DFT results

A Hf atom (in Cl3GeH2HfO3; bonded to O and 3 Cl, and to O of the surface) of the adsorbed product of the step Ge-O-H* + HfCl4 → Ge-O-HfCl3* + HCl (earlier: GeCl4 binds at O-H and loses Cl as HCl, then H2O replaces the grafted group's Cl with OH, releasing HCl (three times)) on α-cristobalite SiO2(101) slab with single (Q3) silanols at a coverage of 4.9 nm⁻² (coverage = 0.61/nm2) was studied in PBEsol ΔSCF on r2SCAN+rVV10 geometries (remark: not checked against measurements; the product may have lower forms; less sure for a transition metal in a compound), where its core-level Hf 4f7/2 binding-energy shift (relative to Hf bonded to 4 Cl in gaseous HfCl4) equals -1.19 eV.
Within r2SCAN+rVV10//rev-vdW-DF2, the reaction Ir(acac)(CO)2* → Ir(acac)(CO)* + CO* on Al/Ir-terminated IrAl(110) (acac: acetylacetonate) (remark: the same calculation in rev-vdW-DF2 missed its lab check) is found to have an activation barrier from the adsorbed reactant of 0.53 eV and an energy of the transition state relative to the gas-phase reactant of -2.61 eV.
Within binary-encounter-Bethe (BEB) theory on Hartree-Fock orbitals with an ωB97M-V threshold, gaseous PdOCl (name: chlorooxopalladium) (remark: not checked against measurements; its ionization threshold is unsure; Hartree-Fock's electronic state may differ from DFT's) is found to have an electron-impact ionization rate coefficient (Maxwellian electrons, kT = 2 eV) of 2e-16 m³/s, an electron-impact ionization rate coefficient (Maxwellian electrons, kT = 3 eV) of 1.8e-15 m³/s, an electron-impact ionization rate coefficient (Maxwellian electrons, kT = 5 eV) of 1.2e-14 m³/s and an electron-impact ionization rate coefficient (Maxwellian electrons, kT = 10 eV) of 6.3e-14 m³/s.
Within r2SCAN, a Zn atom (neighbours O at 1.91, 1.93, 1.93 and 2.04 Å; nearest metal Zn at 2.90 Å; 3.13 Å from the defect) at interstitial H (charge 0; as H on metal; nearest metals Zn at 1.8 Å, Ga at 1.9 Å, Ga at 2.8 Å, Ga at 2.8 Å and Zn at 3.1 Å) in amorphous indium gallium zinc oxide with an atomic ratio of In:Ga:Zn = 1:3:2 (remark: a learned potential made the glass; the isotropic part lacks core polarization; this form is never the stable one in HSE06) is found to have an isotropic ⁶⁷Zn hyperfine coupling of -12.5 MHz, a principal ⁶⁷Zn hyperfine value (smallest in size) of -9.8 MHz, a principal ⁶⁷Zn hyperfine value (middle in size) of -11.4 MHz and a principal ⁶⁷Zn hyperfine value (largest in size) of -16.3 MHz.
A C atom (in C2H6N; bonded to 3 H and N; C-N 1.45 Å) of the adsorbed product of the step Hf(NMe2)4 → Hf(NMe2)3* + NMe2* on bare w-ZnO(10-10) (coverage = 0.75/nm2) was studied in HSE06 ΔSCF on r2SCAN+rVV10 geometries (remark: its lab check passed, but had no case like this; the product may have lower forms), where its core-level C 1s binding energy (from the vacuum level of the adsorbate-free surface, calibrated to one measured line) equals 289.85 eV.
Within PBEsol ΔSCF on r2SCAN+rVV10 geometries, a surface Al atom (bonded to 3 O, and to Cl of the adsorbate; 0.5 Å above the adsorbate-free surface's top heavy atom) beside reacted SnCl4 (split into Cl3Sn (on Al and O) and Cl (on Al)) on Al2O3(0001) (α phase, clean surface) (coverage = 0.73/nm2) (remark: its lab check passed, but had no case like this; other products may be lower) is found to have a core-level Al 2p3/2 binding-energy shift (relative to the substrate's own line) of -0.70 eV.
gaseous MoOCl (10 Pa diluted in 100 Pa N2) was studied in unimolecular rate theory on PBE0-D3(BJ) (remark: the same calculation in ωB97M-V missed its lab check on main-group rates), where its log10 of an upper bound on the total one-step unimolecular decomposition rate in s⁻¹ (100 °C) equals -53.8, its log10 of an upper bound on the total one-step unimolecular decomposition rate in s⁻¹ (200 °C) equals -40.4, its log10 of an upper bound on the total one-step unimolecular decomposition rate in s⁻¹ (300 °C) equals -31.7 and its log10 of an upper bound on the total one-step unimolecular decomposition rate in s⁻¹ (400 °C) equals -25.6.
Within r2SCAN-D4/SMD//B3LYP-D4, the aqueous cleavage of the Hf-N bond of Hf(OH)3-NH2 (a cluster model of the oxidised surface of a nitride of Hf) by HF (3 further explicit waters, etchant at 1 mol/L, a path on which the metal first binds the new group) (remark: this method missed its lab check; the metal has fewer neighbors than in many solids, so may react far more easily than its film; the metal may hold too few waters; ωB97M-V's barriers on metals are below measured ones) is found to have a Gibbs energy barrier at 25 °C (largest rise from the reactants or any minimum reached first) of 54.6 kJ/mol and a log10 of the Eyring rate per bond in s⁻¹ (25 °C, 1 mol/L of etchant) of 3.2.